Simulation summary

Calculations on AlGaSe5 [I-4, #82] with SCAN+rVV10 yield an energy of mixing from Ga2Se5 and Al2Se5 in the I4/m structure of 1.548 meV/atom.